Calculated properties

| compound | case | theory | remark | smallest bonded Ru–Ru distance [Å] | longest Ru–Ru bond [Å] | Ru–Cl bond length to the adsorbate [Å] |
|---|---|---|---|---|---|---|
| pristine Ru(0001) | surface Ru atom (bonded to 9 Ru, and to Cl of the adsorbate; level with the adsorbate-free surface's top heavy atom; one of 6 alike) beside the adsorbed product of the step TiCl3* → TiCl2* + Cl* (earlier: TiCl4 dissociates at its bond to Cl), θ = 0.99 nm⁻² | r2SCAN+rVV10 | the product may have lower forms | 2.57 | 2.75 | 2.48 |